Calculated properties

Ca2Mn2As2N (I4/mmm, #139) was studied in r2SCAN, where its orbital-resolved DOS at EF for Ca 3d (eV⁻¹ per Ca atom) equals 0.098, its orbital-resolved DOS at EF for Mn 3d (eV⁻¹ per Mn atom) equals 0.25, its orbital-resolved DOS at EF for As 4s (eV⁻¹ per As atom) equals 0.003, its orbital-resolved DOS at EF for As 4p (eV⁻¹ per As atom) equals 0.31 and its orbital-resolved DOS at EF for N 2p (eV⁻¹ per N atom) equals 0.13. Within r2SCAN, SrTcPH (P4/nmm, #129) is found to have a reflectivity (450 nm) of 36 %, a reflectivity (550 nm) of 39 %, a reflectivity (633 nm) of 31 % and a reflectivity (650 nm) of 29 %. Within r2SCAN, Ti2WFe5B2 (titanium tungsten iron boride) (P4/mbm, #127) is found to have a DOS at EF of 0.077 per eV per atom. intermetallic Ca3ZnGa2 (Cmmm, #65) was studied in r2SCAN (remark: metallic, and in good metals electrons carry most of the heat), where its K/μ equals 1.53, its vl equals 4.52 km/s, its transverse speed of sound equals 2.67 km/s, its Debye-averaged speed of sound equals 2.96 km/s, its Debye temperature θD equals 304 K and its minimal lattice thermal conductivity (k_min) equals 0.65 W/m·K. Within r2SCAN, intermetallic Ti3Nb2Ir (Cmmm, #65) is found to have an avg. Im ε_inter for λ from 800 to 2500 nm of 50. CsMnPO4 (Pna21, #33) was studied in r2SCAN+U shifted to the HSE06 gap, where its absorption threshold for vertical transitions at α = 1 μm⁻¹ equals 5.61 eV, its theoretical absorption onset energy minus bandgap equals 0.63 eV, its absorption threshold for vertical transitions at α = 10 μm⁻¹ equals 7.25 eV, its coefficient of direct absorption for 589 nm light equals 0.00 per μm and its ideal solar conversion efficiency of a 0.5 micron thick PV cell without phonon-assisted absorption equals 0.0 %. Within r2SCAN, BiTiNbO6 (bismuth titanium niobium oxide) (P-31c, #163) is found to have an E_hull of 21 meV/atom, a cohesive energy (E_coh) of 6.01 eV/atom, a volumetric mass density of 6.36 g/cm^3 and a DFT+SOC formation energy of -2.563 eV/atom. intermetallic Sc6Co2Ga (Immm, #71) was studied in r2SCAN, where its average Bader charge of Sc equals 1.17 e, its average Bader charge of Co equals -2.33 e and its average Bader charge of Ga equals -2.38 e. CsRbGeTeS2 (C2/m) was studied in r2SCAN+rVV10 shifted to the HSE06 gap, where its theoretical absorption onset energy minus bandgap equals 0.32 eV, its absorption threshold for vertical transitions at α = 10 μm⁻¹ equals 3.63 eV, its coefficient of direct absorption for 589 nm light equals 0.00 per μm and its ideal solar conversion efficiency of a 0.5 micron thick PV cell without phonon-assisted absorption equals 5.5 %. Within r2SCAN, Ti2Rh3Ge (titanium rhodium germanide) (Cmmm, #65) is found to have an avg. Im ε_inter for λ from 800 to 2500 nm of 26. La2OS2 (Pnma, #62) was studied in HSE06, where its theoretical smallest direct band-gap energy Eg,dir equals 3.08 eV and its bandgap calculated with spin–orbit coupling (SOC) equals 3.07 eV. Nb2Fe3Pt (P63/mmc) was studied in r2SCAN, where its bulk resistivity times mean free path along the axis where the product is largest equals 26.7 ×10⁻¹⁶ Ω m². Within r2SCAN+rVV10, C6H5N3 (P21/m, #11) is found to have a stiffness coefficient c44 of 9.0 GPa, a stiffness coefficient c55 of 4.4 GPa, a stiffness coefficient c66 of 5.7 GPa, a stiffness coefficient c15 of 0.5 GPa, a stiffness coefficient c25 of -5.2 GPa and a stiffness coefficient c35 of -6.1 GPa. Within r2SCAN+rVV10, Nb3Te4 (niobium telluride) (P63/m, #176) is found to have an unscreened intraband plasma energy of 1.62 eV, an unscreened plasma energy (minimum over polarisation directions) of 0.49 eV, an energy of the lowest plasmon mode of 7.14 eV, a solar energy absorption of an opaque layer of 58 %, a VLT (10 nm film) of 31 % and a width of the photon-energy range with hyperbolic dispersion of 0.00 eV. Within HSE06, Bi2MgMnO6 (P21/c) is found to have a theoretical band gap of 2.42 eV. V2IBr3 (C2/m, #12) was studied in r2SCAN+U+rVV10, where its b-axis electron effective mass equals 1.4 m_e, its electron effective mass in a direction tilted 2 degrees from the c axis equals 2.2 m_e and its electron effective mass m* along a direction tilted 2° from the reciprocal axis a* equals 16 m_e.